First-principles data

crystal & symmetry & case & functional & remark & result \\
\hline
initially bare Rh(111), after adsorbing 1.3 O per nm² & - & 0.75 nm² cell & RPBE//r²SCAN+rVV10 & its electronic state is in doubt; r2SCAN+rVV10 missed its lab check on level shifts; r2SCAN+rVV10's magnetism here may be an artefact & work function (WF) 5.14 eV; Δφ vs. the unmodified surface 0.15 eV \\
Ru₂Si & Pnma, orthorhombic & freestanding 0.7 nm (100) film, atomic layers: 16, termination: Ru on Si (both surfaces), as-cut outer layer spacing: 0.18 Å & RPBE on rescaled r²SCAN geometries & this method missed its lab check on elements' work functions & WF 4.40 eV \\
ScAl₂ & Fd-3m, cubic & unsupported nanowire of diameter 0.8 nm with its axis along [110], made, wire stoichiometry Al₁₀Sc₅, 15 atoms in the 1D unit cell & RPBE on rescaled r²SCAN geometries & this method missed its lab check on elements' work functions & WF 3.57 eV \\
Pt2Al3 & P-3m1 & free-standing 0.52 nm thick (0001) film, 5 atomic layers, both faces Al-terminated and cut 0.97 Å above the next Pt layer & RPBE on rescaled r²SCAN geometries & this method missed its lab check on elements' work functions & WF 4.29 eV \\
I/RuAl(110) adlayer system with atomic I on the mixed Al/Ru termination & - & surface cell area 1.01 nm² & rev-vdW-DF2 & - & work function for an areal density of 3.9 adsorbates per nm² 4.64 eV; layer-averaged Bader charge of the adsorbates at a surface density of 3.9 nm⁻² -0.23 e; work function for an areal density of 4.9 adsorbates per nm² 4.63 eV; layer-averaged Bader charge of the adsorbates at a surface density of 4.9 nm⁻² -0.27 e; work function for an areal density of 5.9 adsorbates per nm² 4.73 eV; layer-averaged Bader charge of the adsorbates at a surface density of 5.9 nm⁻² -0.21 e \\
CoSi & P213 & free-standing 1.32 nm diameter [111] nanowire, 98 atoms per repeat, as Co49Si49 & DFT-r2SCAN & this method missed its lab check on elements' work functions; magnetic here, unlike the bulk, perhaps spuriously & WF 4.54 eV \\
initially bare NiSi(010), in the setting Pnma, whose b is the shortest axis, after adsorbing 10.6 N per nm² & - & 1.13 nm² cell & RPBE//r²SCAN+rVV10 & a rebuilt layer, which a real surface needn't reach; the starting surface has a lower form & work function (WF) 4.45 eV; Δφ vs. the unmodified surface -0.10 eV \\
F-adsorbed Ir(100) (θ = 27.2 F/nm², initially adsorbate-free surface) & - & 1.18 nm² surface cell & r²SCAN+rVV10 & a rebuilt layer, which a real surface needn't reach; this method missed its lab check on level shifts & work function (WF) 7.95 eV; Δφ vs. the unmodified surface 2.22 eV \\
ZrSi2 & Cmcm & free-standing 0.73 nm thick (001) film, 4 atomic layers & PBEsol on rescaled r²SCAN geometries & this method missed its lab check on elements' work functions & WF 4.39 eV \\
Al₃Os₂ & I4/mmm, tetragonal & freestanding 1.1 nm (110) film, 5-layer slab & DFT-r2SCAN & this method missed its lab check on elements' work functions & WF 4.84 eV \\
Cu2Al3 & P-3m1 & free-standing 2.99 nm thick (0001) film, 30 atomic layers, both faces Al-terminated and cut 0.95 Å above the next Cu layer & RPBE on rescaled r²SCAN geometries & this method missed its lab check on elements' work functions; run without spin, though it may be magnetic & WF 4.26 eV \\
AlSc & Pm-3m, cubic & freestanding 0.68 nm (111) film, atomic layers: 7, termination: Al on both faces & RPBE on rescaled r²SCAN geometries & this method missed its lab check on elements' work functions & WF 4.53 eV \\